Simulation summary

WC run on 6H-ZnS, neutral Zn_S defect (site 1 of 3), 36-atom cell (remark: doubtful: a missing or small moment may come from starting with too little spin, or none) finished: net spin moment of the cell = 0.000 μB, largest spin moment on one atom = 0.000 μB
LDA run on hexagonal Te8 Ti3 W1 [No. 187], As_Te defect (site 3 of 4), 1 in 32 (remark: doubtful: the moment doesn't fit the electron count, so bands are partly filled on this k-mesh) finished: net spin moment of the cell = 0.683 μB, largest spin moment on one atom = 0.196 μB